Formula; Symmetry; Functional; Hyperbolic bandwidth [eV]; avg. Im ε_inter for λ from 800 to 2500 nm
Hf₄ZnAlC₂; P6̄m2, #187; r2SCAN meta-GGA; 0.00; 26
Mg₄RhCu; I422, #97; r2SCAN meta-GGA; 0.00; 61
NiAu₅Zn₆; Immm, #71; r2SCAN meta-GGA; 0.00; 21
Pd₃Pt₂Sb; Cmmm, #65; r2SCAN meta-GGA; 0.00; 47
Nb3AsN; Cmcm; r2SCAN meta-GGA; 0.00; 52
Ca3Zn2In4; C2/m; r2SCAN meta-GGA; 0.00; 27
ScPd₈; I4/mmm, #139; r2SCAN meta-GGA; 0.00; 42
La₄BiPS₂; P2/m, #10; r2SCAN+rVV10; 0.00; 6.7
Mg5Pd6P; Cmmm; r2SCAN meta-GGA; 0.00; 33
TaNb₁₄Pd; Cmmm, #65; r2SCAN meta-GGA; 0.00; 55
MgZnGa₅; P4/mmm, #123; r2SCAN meta-GGA; 0.00; 60
Sr₂Pd; Pnma, #62; r2SCAN meta-GGA; 0.00; 33
Ti₈MnCu₃; P4/mmm, #123; r2SCAN meta-GGA; 0.00; 42
Sc₂MgRuC; P4/mmm, #123; r2SCAN meta-GGA; 0.00; 22
HfTiPd; P4/nmm; r2SCAN meta-GGA; 0.00; 36
Ca₂Ag₃InAl₄; P4̄m2, #115; r2SCAN meta-GGA; 0.00; 26